{"formula": "monoclinic HfO2", "case": "nearest-neighbor Sn_Hf–Ta_Hf pair, charge 0, spin 1/2, about C1 symmetry, nucleus: O with 1 Ta at 2.10 Å, 2 Hf at 2.14 to 2.23 Å and 1 Sn at 2.41 Å, 2.41 Å from the atom with the most spin", "xc": "DFT-HSE06", "remark": "this charge is never the stable one", "¹⁷O A-tensor eigenvalue of smallest magnitude [MHz]": -42.7, "¹⁷O HFC principal value A_ii (second largest in magnitude) [MHz]": -42.9, "largest-magnitude principal value of the ¹⁷O hyperfine tensor [MHz]": -55.3, "core-polarization contribution to the ¹⁷O isotropic hyperfine coupling constant [MHz]": 2.12}
{"formula": "layered hexagonal phase of AlN containing zinc at 16.7% and hafnium at 16.7% of the cation sites, constrained to stay flat", "case": "lattice-matched in plane to wurtzite (0001), biaxially strained by +1%, one SQS supercell (Al32Zn8Hf8N48)", "xc": "DFT-PBEsol", "remark": "not checked against measurements", "lattice parameter a [Å]": 3.251, "unit-cell dimension along the c axis [Å]": 4.544}
{"formula": "clean Pt(111) surface", "case": "C atom (in C6H14NSi; bonded to 3 H and C; one of 4 alike) of reacted SiH3(NiPr2) (split into C6H14NSi (on Pt) and 3 × H (on Pt)), at a coverage of 0.94/nm²", "xc": "PBEsol ΔSCF on r2SCAN+rVV10 geometries", "remark": "its lab check passed, but had no case like this; other products may be lower", "C 1s core-level binding energy relative to E_F (calibrated against one experimental peak) [eV]": 284.27}
{"formula": "lone bismuth adatom on bare cubic-phase TaN(100) with a distorted structure", "xc": "r2SCAN+rVV10", "remark": "this method missed its lab check on barriers; the slab's magnetism may be an artefact; a soft, vacancy-free slab, unlike the real crystal", "hopping diffusion barrier E_hop along the lowest-barrier direction [eV]": 0.280, "adatom migration barrier for hopping in the second most favorable direction [eV]": 0.466}
{"formula": "wurtzite GaN", "sg": "P63mc", "case": "Pd on Ga's site, charge 0, spin 3/2, about C3v symmetry, nucleus: Ga with 4 N at 1.95 to 1.96 Å, 5.18 Å from the atom with the most spin", "xc": "PBEsol on HSE06 geometries", "nuclear quadrupole coupling constant (NQCC) of gallium-69 [MHz]": 3.14, "N↑ − N↓ in the atom's Voronoi cell [electrons]": 0.001}
{"formula": "ordered In0.5Ga0.5As", "case": "Ga primary knock-on atom (PKA), CuAu-ordered zinc blende, PKA bonded to 4 As, 144-atom supercell, 0 K, recoil along [0.32 -1 -0.62], 23° from the nearest bond direction, impact parameter 1.0 Å to the As atom 2.3 Å ahead, single trajectory at E_PKA = 24.8 eV", "xc": "r2SCAN molecular dynamics", "ΔE_pot at 58.37 fs (relative to the pristine crystal) [eV]": 10.32, "ΔE_pot at 87.13 fs (relative to the pristine crystal) [eV]": 14.04, "ΔE_pot at 128.64 fs (relative to the pristine crystal) [eV]": 16.28, "ΔE_pot at 194.22 fs (relative to the pristine crystal) [eV]": 19.95, "ΔE_pot at 296.24 fs (relative to the pristine crystal) [eV]": 17.31, "ΔE_pot at 436.59 fs (relative to the pristine crystal) [eV]": 15.78}
{"formula": "amorphous gallium zinc oxide with an atomic Ga:Zn ratio of 2:1", "case": "O atom (neighbours Ga at 1.85 Å (which has 4 O), Ga at 1.86 Å (4 O), Ga at 1.93 Å (3 O); 3.13 Å from the defect) at an O vacancy (charge 0; the missing O was bonded to 3 Ga; nearest metals Ga at 1.4 Å, Ga at 1.6 Å, Ga at 2.3 Å, Ga at 3.4 Å and Zn at 3.4 Å)", "xc": "r2SCAN with half a core hole", "remark": "such values missed their lab check; a learned potential made the glass", "O K-edge absorption onset shift relative to the same atom without the defect [eV]": -0.46, "ΔE_centroid (O K-edge XAS, relative to the same atom without the defect) [eV]": -0.11}
{"formula": "tetragonal rutile SnO2", "case": "Ru_Sn center, charge +1, spin 3/2, about D2h symmetry, nucleus: O with 3 Sn at 2.05 to 2.07 Å, 3.62 Å from the atom with the most spin, mean of 4 alike", "xc": "DFT-HSE06", "Fermi contact hyperfine coupling a_iso of ¹⁷O [MHz]": -0.14, "A_dip(¹⁷O) (A∥ = A_iso + 2A_dip) [MHz]": -0.23, "eQV_zz/h at the ¹⁷O nucleus [MHz]": 6.75, "EFG asymmetry (V_xx − V_yy)/V_zz": 0.09, "N↑ − N↓ in the atom's Voronoi cell [electrons]": 0.001, "N_p↑ − N_p↓ in the atom's PAW sphere [electrons]": 0.001}
{"formula": "gas-phase ligand exchange Sc(Me-amd)Cp2 + SiH2Cl2 → ScCp2Cl + SiH2ClN(C(CH3)(NCH3))(CH3)", "case": "Me-amd: N,N'-dimethylacetamidinate", "xc": "PW6B95-D3(BJ)//ωB97X-D3(BJ)", "remark": "not checked against measurements", "ΔH_r(T = 298 K) [kJ/mol]": -9.5}
{"formula": "reaction Ru(tmm)(CO)3(g) + 11 H2O(g) → Ru(s) + 7 CO2(g) + 14 H2(g)", "case": "tmm: trimethylenemethane", "xc": "ωB97M-V with measured sublimation enthalpies", "remark": "this method missed its lab check", "change in enthalpy on reaction, ΔH, at 298 K [eV]": 2.86}
{"formula": "free-standing defect-free graphene with one Li adatom, at 2% biaxial tensile strain", "xc": "rev-vdW-DF2 on r2SCAN+rVV10 geometries", "remark": "the same calculation in r2SCAN+rVV10 missed its lab check", "binding strength at the deepest site, measured from the isolated atom (positive if bound) [eV]": 1.50, "energy at the penetration transition state, referenced to the free atom [eV]": 5.12}
{"formula": "diamond cubic Si", "case": "nearest-neighbor C_i–F_i pair, net magnetization 1 μB (q = 0), 0 μB (q = -1)", "xc": "DD-r2SCAN", "remark": "such values missed their lab check", "vertical emission energy for radiative electron capture at charge state 0 [eV]": 0.31, "Franck-Condon photoionization energy for electron release from charge -1 [eV]": 0.51, "vertical photoluminescence energy for hole capture at charge -1 [eV]": 0.64, "vertical excitation energy from the VBM to the defect level, initial charge state 0 [eV]": 0.84}